First-principles data

rearranged form of bare β-Si3N4(0001), after replacing 2 N by 3 O at 5.3 places per nm², reaction 2 N(surface) + 3/2 O2(g) → 3 O(surface) + N2(g), 1.50 nm² cell by HSE06//r²SCAN+rVV10 (remark: not checked against measurements; a rebuilt layer, which a real surface needn't reach; its edge-sharing tetrahedra may be unusually reactive; the slab may be too thin) → mean reaction energy between zero coverage and this coverage -10.63 eV
H/β-Ga$_2$O$_3$(010) (reconstructed, no other adsorbates, H coverage 2.9 nm⁻²), reaction 1/2 H2(g) → H(surface), 1.37 nm² cell by r²SCAN+rVV10 (remark: not checked against measurements; a rebuilt layer, which a real surface needn't reach) → mean reaction energy between zero coverage and this coverage -0.70 eV
F-covered Cu(110) at a coverage of 8.4 F atoms/nm², starting from the clean surface, reaction F(g) → F(surface), 0.72 nm² cell by RPBE//r²SCAN+rVV10 (remark: r2SCAN+rVV10 missed its lab check) → mean reaction energy between zero coverage and this coverage -3.58 eV
hydroxylated anatase TiO2(001), with 4.7 terminal OH per nm², after adsorbing 4.7 HF per nm², reaction HF(g) → HF(surface, split or whole), 1.28 nm² cell by RPBE//r²SCAN+rVV10 (remark: not checked against measurements; a rebuilt layer, which a real surface needn't reach) → mean reaction energy between zero coverage and this coverage -0.72 eV, mean reaction energy between 3.1 nm⁻² and this coverage -0.62 eV
I-covered Al(110) at a coverage of 13.3 I atoms/nm², starting from the clean surface, reaction I(g) → I(surface), 0.90 nm² cell by RPBE//r²SCAN+rVV10 (remark: r2SCAN+rVV10 missed its lab check; a rebuilt layer, which a real surface needn't reach) → mean reaction energy between zero coverage and this coverage -1.67 eV
TiN(111), with a full layer of O in the places of the next N, after adsorbing 9.7 F per nm², reaction 1/2 F2(g) → F(surface), 0.93 nm² cell by RPBE//r²SCAN+rVV10 (remark: not checked against measurements; a rebuilt layer, which a real surface needn't reach) → mean reaction energy between zero coverage and this coverage -3.37 eV, mean reaction energy between 6.5 nm⁻² and this coverage -3.21 eV
AlN(10$\bar{1}$0) slab, initially bare, with F surface coverage of 19.4 atoms per square nanometre, reaction 1/2 F2(g) → F(surface), 0.93 nm² cell by r²SCAN+rVV10 (remark: not checked against measurements; a rebuilt layer, which a real surface needn't reach) → mean reaction energy between zero coverage and this coverage -3.94 eV, mean reaction energy between 13.0 nm⁻² and this coverage -3.66 eV
surface obtained by adsorbing 5.1 HCl per nm² on the bare (111) face of bixbyite-structured In$_2$O$_3$, reaction HCl(g) → HCl(surface, split or whole), 1.78 nm² cell by r²SCAN+rVV10 (remark: not checked against measurements; a rebuilt layer, which a real surface needn't reach) → mean reaction energy between zero coverage and this coverage -1.85 eV, mean reaction energy between 3.4 nm⁻² and this coverage -1.35 eV
initially bare Si0.5Ge0.5(100), with buckled dimers (p(2×2)), after adsorbing 1.6 Br per nm², reaction HBr(g) → Br(surface) + 1/2 H2(g), 1.23 nm² cell by rev-vdW-DF2//r²SCAN+rVV10 (remark: r2SCAN+rVV10 missed its lab check on metals; one random arrangement of the alloy) → mean reaction energy between zero coverage and this coverage -1.55 eV
initially bare a-Al$_2$O$_3$ after replacement of 0.9 O/nm² with Cl (2 Cl per O replaced), reaction O(surface) + Cl2(g) → 2 Cl(surface) + 1/2 O2(g), 1.11 nm² cell by rev-vdW-DF2//r²SCAN+rVV10 (remark: not checked against measurements; a rebuilt layer, which a real surface needn't reach; one patch of a glass that a learned potential made) → mean reaction energy between zero coverage and this coverage -1.37 eV
Cl-covered Pt(110) at a coverage of 9.2 Cl atoms/nm², starting from the clean surface, reaction 1/2 Cl2(g) → Cl(surface), 0.87 nm² cell by RPBE//r²SCAN+rVV10 (remark: r2SCAN+rVV10 missed its lab check; its electronic state is in doubt; r2SCAN+rVV10's magnetism here may be an artefact) → mean reaction energy between zero coverage and this coverage -1.06 eV, mean reaction energy between 6.9 nm⁻² and this coverage -0.33 eV
Cl-covered Ir(111) at a coverage of 7.9 Cl atoms/nm², starting from the clean surface, reaction Cl(g) → Cl(surface), 0.76 nm² cell by r²SCAN+rVV10 (remark: this method missed its lab check) → mean reaction energy between zero coverage and this coverage -3.18 eV
hydroxylated rutile SnO2(110), with 4.7 terminal OH and 4.7 bridging OH per nm², after replacing 2.3 OH per nm² by Cl, reaction OH(surface) + 1/2 Cl2(g) → Cl(surface) + 1/2 O2(g) + 1/2 H2(g), 1.29 nm² cell by HSE06//r²SCAN+rVV10 (remark: not checked against measurements; sensitive to the slab's thickness) → mean reaction energy between zero coverage and this coverage 1.29 eV
H/diamond(100), coverage 4.0 H nm⁻², adsorbed on the clean 2×1 reconstruction with symmetric dimers, reaction H(g) → H(surface), 1.01 nm² cell by rev-vdW-DF2//r²SCAN+rVV10 (remark: r2SCAN+rVV10 missed its lab check on metals; r2SCAN+rVV10's magnetism here may be an artefact) → mean reaction energy between zero coverage and this coverage -4.38 eV
H-passivated Si(110) (one H per top Si atom) in which 2.4 H/nm² have been swapped for Br, reaction H(surface) + HBr(g) → Br(surface) + H2(g), 1.25 nm² cell by HSE06//r²SCAN+rVV10 (remark: r2SCAN+rVV10 missed its lab check on metals) → mean reaction energy between zero coverage and this coverage -0.64 eV, mean reaction energy between 0.8 nm⁻² and this coverage -0.64 eV
initially bare cubic TaN(100), after replacing 7.8 N per nm² by O, reaction N(surface) + 1/2 O2(g) → O(surface) + 1/2 N2(g), 0.77 nm² cell by r²SCAN+rVV10 (remark: not checked against measurements; a rebuilt layer, which a real surface needn't reach; the starting surface has a lower form) → mean reaction energy between zero coverage and this coverage -2.65 eV